Computed values

compound; symmetry; case; experimental value; theory; remark; specific surface energy [J/m^2]
CoNiAl2; P4/mmm; (110) surface plane, 8.2 Å thick film; -; DFT-PBE; -; 1.8
rutile MgF2; P42/mnm; (001) surface, 6.2 Å film; -; revTPSS; doubtful: it includes the strain energy of another functional's geometry; 0.9
Al; -; (001) surface plane, 18.1 Å thick film; Al (Fm-3m): mean surface energy 1.08 J/m² (polycrystal); DFT (LDA); -; 1.1
V2AlC MAX phase; P63/mmc; (10-10) surface plane, 12.5 Å thick film; -; DFT-PBEsol; -; 3.4
TiO2(B); -; (110) surface plane, 10.7 Å thick film; TiO2 (rutile, P42/mnm): mean surface energy 2.2 J/m² (surface enthalpy); DFT-PBEsol; -; 0.7
layered hexagonal AlN; -; (10-10) surface plane, 14.3 Å thick film; -; WC; doubtful: it includes the strain energy of another functional's geometry; 2.0
GeC5; P3m1; (11-20) surface, 8.3 Å film; -; SevenNet-0 (machine-learned potential); -; -0.9
Ti2AgCu; P4mm; (110) surface plane, 6.7 Å thick film; -; r2SCAN+SOC; doubtful: it includes the strain energy of another functional's geometry; 1.9